Calculated properties

1. AlN (F4̄3m, #216): PET-MAD-S 1.6 (machine-learned potential) estimated Vickers hardness (empirical correlation) 19.97 GPa, polycrystalline longitudinal sound velocity 10.62 km/s, v_t (polycrystal) 6.369 km/s, elastic-constant Debye temperature T_D 959.9 K [measured: AlN (P63mc): longitudinal speed of sound = 10570 m/s, or 10.57 km/s, transverse speed of sound = 6.36 km/s; AlN (hexagonal, P63mc): Vickers hardness = 1225 kgf/mm²; AlN (wurtzite, P63mc): Debye temperature = 950 K (0 K, calorimetric)]
2. zincblende SiSn: GGA-PBEsol estimated Vickers hardness (empirical correlation) 5.790 GPa, polycrystalline longitudinal sound velocity 4.993 km/s, v_t (polycrystal) 2.912 km/s, elastic-constant Debye temperature T_D 320.7 K